First-principles data

LaY₃Pd₄ (Pm) by DFT (r2SCAN) → bandwidth of hyperbolic dispersion 0.00 eV, mean ε2 over 800–2500 nm (interband only, no Drude term) 35
HfTa5 (Cmmm) by DFT (r2SCAN) → bandwidth of hyperbolic dispersion 0.00 eV, mean ε2 over 800–2500 nm (interband only, no Drude term) 38
Cu₆Zn₂Si (C2/m) by DFT (r2SCAN) → bandwidth of hyperbolic dispersion 0.00 eV, mean ε2 over 800–2500 nm (interband only, no Drude term) 31
ScAu6Zn8 (R-3) by DFT (r2SCAN) → bandwidth of hyperbolic dispersion 0.00 eV, mean ε2 over 800–2500 nm (interband only, no Drude term) 40
La₂Mg₆Ga₃ (P6̄2m) by DFT (r2SCAN) → bandwidth of hyperbolic dispersion 0.00 eV, mean ε2 over 800–2500 nm (interband only, no Drude term) 36
LaMg₂ (P6₃/mmc) by DFT (r2SCAN) → bandwidth of hyperbolic dispersion 0.00 eV, mean ε2 over 800–2500 nm (interband only, no Drude term) 49
ScHfPd2 (P4/mmm) by DFT (r2SCAN) → bandwidth of hyperbolic dispersion 0.00 eV, mean ε2 over 800–2500 nm (interband only, no Drude term) 18
InGa₂Sn (Cmcm) by DFT (r2SCAN) → bandwidth of hyperbolic dispersion 0.00 eV, mean ε2 over 800–2500 nm (interband only, no Drude term) 103
Ca₅Ag₄Al (P4/mmm) by DFT (r2SCAN) → bandwidth of hyperbolic dispersion 0.00 eV, mean ε2 over 800–2500 nm (interband only, no Drude term) 17
Ba₂LaF₈ (Immm) by DFT (r2SCAN) → bandwidth of hyperbolic dispersion 0.38 eV, mean ε2 over 800–2500 nm (interband only, no Drude term) 1.8
Ta2Au (Fmmm) by DFT (r2SCAN) → bandwidth of hyperbolic dispersion 0.00 eV, mean ε2 over 800–2500 nm (interband only, no Drude term) 35
NiRhO₄ (Cmmm) by r²SCAN+U → bandwidth of hyperbolic dispersion 0.00 eV, mean ε2 over 800–2500 nm (interband only, no Drude term) 21
Na₂Au₂Si (C2/c) by DFT (r2SCAN) → bandwidth of hyperbolic dispersion 0.00 eV, mean ε2 over 800–2500 nm (interband only, no Drude term) 25
Y₂Pd₂Ga₃ (C2/m) by DFT (r2SCAN) → bandwidth of hyperbolic dispersion 0.00 eV, mean ε2 over 800–2500 nm (interband only, no Drude term) 46
LuThPt₂ (Amm2) by DFT (r2SCAN) → bandwidth of hyperbolic dispersion 0.00 eV, mean ε2 over 800–2500 nm (interband only, no Drude term) 35
Ca₂CuAu₃ (Fmmm) by DFT (r2SCAN) → bandwidth of hyperbolic dispersion 0.29 eV, mean ε2 over 800–2500 nm (interband only, no Drude term) 13